First-principles data

Ta9ZnPd26 (I4/mmm, no. 139) by rev-vdW-DF2 => mean density of states in a window of roughly ±0.4 eV centred on E_F 0.412 states/eV per atom